Computed values

Hg2TcCl8 (mercury technetium chloride) in C2/m, no. 12 was studied in r2SCAN+rVV10, where its conduction-band effective mass equals 17.00 m_e.
Within r2SCAN+rVV10, Lu2CBr2 in P-3m1, no. 164 is found to have a conduction-band effective mass of 0.47 m_e.
Within r2SCAN+rVV10, CdAsSe2Cl in C2/m, no. 12 is found to have a conduction-band effective mass of 0.33 m_e.
Within r2SCAN+rVV10, SrLa2Te4 (strontium lanthanum telluride) in Cmcm, no. 63 is found to have a conduction-band effective mass of 0.61 m_e.
NaAmNb4O12 (sodium americium niobium oxide) in I4/mmm, no. 139 was studied in r2SCAN meta-GGA, where its conduction-band effective mass equals 13.00 m_e.
Fr2RbMnO4 (francium rubidium manganese oxide) in Imm2, no. 44 was studied in r2SCAN+U, where its conduction-band effective mass equals 3.90 m_e.
Within r2SCAN meta-GGA, Mg4Sb2O9 in P-3c1, no. 165 is found to have a conduction-band effective mass of 0.39 m_e.
NaZr2V3O12 (sodium zirconium vanadium oxide) in R-3c, no. 167 was studied in r2SCAN meta-GGA, where its conduction-band effective mass equals 2.90 m_e.
Within r2SCAN+rVV10, BaGd2Te4 in Pnma is found to have a conduction-band effective mass of 0.49 m_e.
CsRb(BH4)2 in P-3m1, no. 164 was studied in r2SCAN meta-GGA, where its conduction-band effective mass equals 0.65 m_e.
Tl4Sc3NpSe8 in R-3m was studied in r2SCAN+rVV10, where its conduction-band effective mass equals 0.98 m_e.
C8H18Cl2N6O4Pt in P-1, no. 2 was studied in r2SCAN+rVV10, where its conduction-band effective mass equals 30.00 m_e.
GeTe2F12 in Pnnm, no. 58 was studied in r2SCAN meta-GGA, where its conduction-band effective mass equals 1.10 m_e.
Rb2U2PuTe6 in C2/m was studied in r2SCAN+rVV10, where its conduction-band effective mass equals 2.60 m_e.
Within r2SCAN meta-GGA, Li2(SH)(SeH) in Pmc21 is found to have a conduction-band effective mass of 0.47 m_e.
Within r2SCAN+rVV10, Ba2Sr3CaS6 in C2/m is found to have a conduction-band effective mass of 0.44 m_e.